DFT results

r2SCAN+U shifted to the HSE06 gap predicts that SrGdCoO4 [I4mm] has an onset of direct absorption at 1 per μm of 3.39 eV, a calculated onset above band gap of 0.25 eV, an onset of direct absorption at 10 per μm of 3.60 eV, a direct absorption at 589 nm of 0.00 per μm and an efficiency of an ideal solar cell 0.5 μm thick by direct absorption of 1.8 %.